Calculated properties

| compound | case | functional | remark | result |
|---|---|---|---|---|
| fcc Rh Σ9 (114)[1-10] symmetrical tilt grain boundary containing Cl | 0.82 solute atoms per nm² | RPBE | the same calculation in r2SCAN missed its lab check | energy change on moving the solute from its most stable bulk Rh site to the most stable segregation site (negative if bound) -0.87 eV |
| P diffusion along the coincidence interface of Rh(111) with O-terminated α-quartz SiO2(0001) | matched at 13:4 surface cells, rotated by 13.9°, SiO2 strained by -1.5% and -1.5% | r²SCAN | this method missed its lab check; an idealized interface; metastable, as the host can rebuild around the defect | segregation energy from the Rh lattice interior, most stable bulk site as reference (negative = stable segregation) -1.74 eV |
| N diffusion along the coherent interface of Rh(111) with Ru(0001) | matched at 1:1 surface cells, rotated by 0°, Ru strained by -0.6% and -0.6% | r²SCAN | this method missed its lab check; an idealized interface | segregation energy from the Rh lattice interior, most stable bulk site as reference (negative = stable segregation) -0.14 eV |
| B diffusion along the coincidence interface of Rh(111) with TiN(001) | matched at 16:11 surface cells, rotated by 4.3°, TiN strained by 2.4% and -0.8% | r²SCAN | this method missed its lab check; an idealized interface | segregation energy from the Rh lattice interior, most stable bulk site as reference (negative = stable segregation) -1.05 eV |